DFT results

compound & symmetry & theory & remark & net magnetization [μ_B/atom] & observed \\
\hline
MoHf2O6 & #2 & r²SCAN+U & the magnetic order is undecided & 0.22 & - \\
Ca2ScTaO6 & P-1 & r2SCAN & - & 0.00 & - \\
Ir3Ru2Mg & #189 & r2SCAN & - & 0.00 & - \\
wurtzite ZnO & P63mc & r2SCAN & - & 0.00 & ZnO (P63mc): saturation moment per atom 0.0045 μB (298 K, defect-induced, 480 nm sputtered oxygen-tuned film; thicker films diamagnetic, SQUID magnetometry) \\
MnCo3NiAg5O10 & #5 & r²SCAN+U & - & 0.00 & - \\
CaLiBr5 & #62 & r2SCAN & - & 0.00 & - \\
V2O5 (divanadium pentoxide) & #85 & r²SCAN+rVV10 & - & 0.00 & - \\
Cd2MgAs2 & #142 & r2SCAN & - & 0.00 & - \\
IrPTe & #61 & HSEsol & - & 0.00 & - \\
KB15N18 & #6 & r²SCAN+rVV10 & - & 0.00 & - \\
CrHg3O6 & #152 & r2SCAN & - & 0.00 & - \\
CuAg2O4 & #14 & r²SCAN+U & - & 0.00 & - \\